Calculated properties

## MeCpH adsorbed on Al-terminated D023-ZrAl3(110), MeCpH: 1-methylcyclopentadiene
rev-vdW-DF2 results
remark: this method missed its lab check on binding energies
adsorption Gibbs free energy ΔG_ads(T, p) at T = 200 °C and p = 10 Pa, harmonic approximation: 0.22 eV
adsorption Gibbs free energy ΔG_ads(T, p) at T = 300 °C and p = 10 Pa, harmonic approximation: 0.50 eV
adsorption Gibbs free energy ΔG_ads(T, p) at T = 400 °C and p = 10 Pa, harmonic approximation: 0.78 eV

## CH2CNH adsorbed on the Al-terminated NiAl(100) surface
optB88-vdW//rev-vdW-DF2 results
remark: the same calculation in rev-vdW-DF2 missed its lab check on binding energies
adsorption Gibbs free energy ΔG_ads(T, p) at T = 200 °C and p = 10 Pa, harmonic approximation: -2.03 eV
adsorption Gibbs free energy ΔG_ads(T, p) at T = 300 °C and p = 10 Pa, harmonic approximation: -1.74 eV
adsorption Gibbs free energy ΔG_ads(T, p) at T = 400 °C and p = 10 Pa, harmonic approximation: -1.45 eV

## AlI on Al/Cu-terminated η2-CuAl(001) (axis setting b < c < a)
r2SCAN+rVV10//rev-vdW-DF2 results
remark: the same calculation in rev-vdW-DF2 missed its lab check on binding energies
adsorption Gibbs free energy ΔG_ads(T, p) at T = 200 °C and p = 10 Pa, harmonic approximation: -1.14 eV
adsorption Gibbs free energy ΔG_ads(T, p) at T = 300 °C and p = 10 Pa, harmonic approximation: -0.90 eV
adsorption Gibbs free energy ΔG_ads(T, p) at T = 400 °C and p = 10 Pa, harmonic approximation: -0.66 eV

## Al(N(CH3)2)2(iPr-amd) adsorbed on Al-terminated Ni2Al3(10-11), iPr-amd: N,N'-diisopropylacetamidinate
rev-vdW-DF2 results
remark: this method missed its lab check on binding energies
adsorption Gibbs free energy ΔG_ads(T, p) at T = 200 °C and p = 10 Pa, harmonic approximation: -0.65 eV
adsorption Gibbs free energy ΔG_ads(T, p) at T = 300 °C and p = 10 Pa, harmonic approximation: -0.27 eV
adsorption Gibbs free energy ΔG_ads(T, p) at T = 400 °C and p = 10 Pa, harmonic approximation: 0.11 eV

## Co(tmeda)Cl2 adsorbed on Si-terminated CoSi2(111), tmeda: tetramethylethylenediamine
optB88-vdW//rev-vdW-DF2 results
remark: the same calculation in rev-vdW-DF2 missed its lab check on binding energies; some starts fell apart, so it may be short-lived
adsorption Gibbs free energy ΔG_ads(T, p) at T = 200 °C and p = 10 Pa, harmonic approximation: -0.82 eV
adsorption Gibbs free energy ΔG_ads(T, p) at T = 300 °C and p = 10 Pa, harmonic approximation: -0.51 eV
adsorption Gibbs free energy ΔG_ads(T, p) at T = 400 °C and p = 10 Pa, harmonic approximation: -0.21 eV

## HiPr-amd adsorbed on Al/Cu-terminated θ-CuAl2(101), HiPr-amd: N,N'-diisopropylacetamidine
rev-vdW-DF2 results
remark: this method missed its lab check on binding energies
adsorption Gibbs free energy ΔG_ads(T, p) at T = 200 °C and p = 10 Pa, harmonic approximation: 0.07 eV
adsorption Gibbs free energy ΔG_ads(T, p) at T = 300 °C and p = 10 Pa, harmonic approximation: 0.37 eV
adsorption Gibbs free energy ΔG_ads(T, p) at T = 400 °C and p = 10 Pa, harmonic approximation: 0.66 eV

## CHCCHCCO adsorbed on Rh(100)
rev-vdW-DF2 results
remark: this method missed its lab check on binding energies
adsorption Gibbs free energy ΔG_ads(T, p) at T = 200 °C and p = 10 Pa, harmonic approximation: -4.33 eV
adsorption Gibbs free energy ΔG_ads(T, p) at T = 300 °C and p = 10 Pa, harmonic approximation: -4.00 eV
adsorption Gibbs free energy ΔG_ads(T, p) at T = 400 °C and p = 10 Pa, harmonic approximation: -3.68 eV

## CH3CHCH2/Ti5Si3(0001) with mixed Si/Ti termination
RPBE//rev-vdW-DF2 results
remark: the same calculation in rev-vdW-DF2 missed its lab check on binding energies; the program warned about an electronic state
adsorption Gibbs free energy ΔG_ads(T, p) at T = 200 °C and p = 10 Pa, harmonic approximation: 0.42 eV
adsorption Gibbs free energy ΔG_ads(T, p) at T = 300 °C and p = 10 Pa, harmonic approximation: 0.69 eV
adsorption Gibbs free energy ΔG_ads(T, p) at T = 400 °C and p = 10 Pa, harmonic approximation: 0.96 eV

## CO/Ir(100) adsorption system
rev-vdW-DF2 results
remark: this method missed its lab check on binding energies
adsorption Gibbs free energy ΔG_ads(T, p) at T = 200 °C and p = 10 Pa, harmonic approximation: -1.10 eV
adsorption Gibbs free energy ΔG_ads(T, p) at T = 300 °C and p = 10 Pa, harmonic approximation: -0.87 eV
adsorption Gibbs free energy ΔG_ads(T, p) at T = 400 °C and p = 10 Pa, harmonic approximation: -0.65 eV